NbPd₂ (#71), no grain boundaries, completely diffuse surface scattering, orientation average; RPBE + a Boltzmann size-effect model (remark: not checked against measurements; its bulk resistivity comes from a calculation that missed its lab check); thin-film resistivity at 295 K (5 nm thick): 26.0 μΩ cm; thin-film resistivity at 295 K (10 nm thick): 20.6 μΩ cm; thin-film resistivity at 295 K (20 nm thick): 17.8 μΩ cm; thin-film resistivity at 295 K (50 nm thick): 16.2 μΩ cm
NiAs-type rhodium monotelluride, (10-10) surface orientation, in-plane transport direction orthogonal to [-12-10], no grain boundaries, purely diffuse surface scattering; r²SCAN + a Boltzmann size-effect model (remark: not checked against measurements; its bulk resistivity comes from a calculation that missed its lab check); thin-film resistivity at 295 K (5 nm thick): 28.3 μΩ cm; thin-film resistivity at 295 K (10 nm thick): 24.2 μΩ cm; thin-film resistivity at 295 K (20 nm thick): 22.0 μΩ cm
Al4Ca (I4/mmm), (111) top surface, current along [1-10], single crystal with fully diffuse surfaces; r²SCAN + a Boltzmann size-effect model (remark: not checked against measurements; its bulk resistivity comes from a calculation that missed its lab check); thin-film resistivity at 295 K (5 nm thick): 35.1 μΩ cm; thin-film resistivity at 295 K (10 nm thick): 26.5 μΩ cm; thin-film resistivity at 295 K (20 nm thick): 22.0 μΩ cm
HfCo2Si2 (I4/mmm), (111) top surface, current along [1-10], single crystal with fully diffuse surfaces; r²SCAN + a Boltzmann size-effect model (remark: not checked against measurements; its bulk resistivity comes from a calculation that missed its lab check); thin-film resistivity at 295 K (5 nm thick): 30.9 μΩ cm; thin-film resistivity at 295 K (10 nm thick): 24.6 μΩ cm; thin-film resistivity at 295 K (20 nm thick): 21.1 μΩ cm
α-titanium, (10-10) single crystal, transport along [-12-10], fully diffuse surface scattering (p = 0); PBEsol + a Boltzmann size-effect model (remark: the lattice has imaginary phonons at 295 K in one or more functionals); thin-film resistivity at 295 K (5 nm thick): 58.8 μΩ cm; thin-film resistivity at 295 K (10 nm thick): 53.7 μΩ cm; thin-film resistivity at 295 K (20 nm thick): 51.2 μΩ cm
CaCo2Si2 (I4/mmm), (100) top surface, current along [010], single crystal with fully diffuse surfaces; r²SCAN + a Boltzmann size-effect model (remark: not checked against measurements; its bulk resistivity comes from a calculation that missed its lab check); thin-film resistivity at 295 K (5 nm thick): 32.1 μΩ cm; thin-film resistivity at 295 K (10 nm thick): 23.4 μΩ cm; thin-film resistivity at 295 K (20 nm thick): 18.6 μΩ cm
LaPt (#63), (110) single crystal, transport along [001], fully diffuse surface scattering (p = 0); r²SCAN + a Boltzmann size-effect model (remark: not checked against measurements; its bulk resistivity comes from a calculation that missed its lab check); thin-film resistivity at 295 K (5 nm thick): 20.7 μΩ cm; thin-film resistivity at 295 K (10 nm thick): 17.4 μΩ cm; thin-film resistivity at 295 K (20 nm thick): 15.7 μΩ cm
B19 MoIr, (111) surface orientation, in-plane transport direction orthogonal to [1-10], no grain boundaries, purely diffuse surface scattering; r²SCAN + a Boltzmann size-effect model (remark: not checked against measurements; its bulk resistivity comes from a calculation that missed its lab check; the phonons aren't converged); thin-film resistivity at 295 K (5 nm thick): 18.6 μΩ cm; thin-film resistivity at 295 K (10 nm thick): 15.0 μΩ cm; thin-film resistivity at 295 K (20 nm thick): 13.1 μΩ cm
γ-TiCu, (100) surface orientation, in-plane transport direction orthogonal to [010], no grain boundaries, purely diffuse surface scattering; r²SCAN + a Boltzmann size-effect model (remark: not checked against measurements; its bulk resistivity comes from a calculation that missed its lab check); thin-film resistivity at 295 K (5 nm thick): 41.0 μΩ cm; thin-film resistivity at 295 K (10 nm thick): 33.6 μΩ cm; thin-film resistivity at 295 K (20 nm thick): 29.7 μΩ cm
ScGe2 (Cmcm), (011) top surface, current along [100], single crystal with fully diffuse surfaces; r²SCAN + a Boltzmann size-effect model (remark: not checked against measurements; its bulk resistivity comes from a calculation that missed its lab check); thin-film resistivity at 295 K (5 nm thick): 38.8 μΩ cm; thin-film resistivity at 295 K (10 nm thick): 28.9 μΩ cm; thin-film resistivity at 295 K (20 nm thick): 23.8 μΩ cm
orthorhombic palladium monosilicide, (010) single crystal, transport along [100], fully diffuse surface scattering (p = 0); r²SCAN + a Boltzmann size-effect model (remark: not checked against measurements; its bulk resistivity comes from a calculation that missed its lab check); thin-film resistivity at 295 K (5 nm thick): 20.4 μΩ cm; thin-film resistivity at 295 K (10 nm thick): 16.4 μΩ cm; thin-film resistivity at 295 K (20 nm thick): 14.2 μΩ cm
Pd2B (Pnnm), (011) top surface, current in that plane and perpendicular to [100], single crystal with fully diffuse surfaces; r²SCAN + a Boltzmann size-effect model (remark: not checked against measurements; its bulk resistivity comes from a calculation that missed its lab check); thin-film resistivity at 295 K (5 nm thick): 20.3 μΩ cm; thin-film resistivity at 295 K (10 nm thick): 16.2 μΩ cm; thin-film resistivity at 295 K (20 nm thick): 14.0 μΩ cm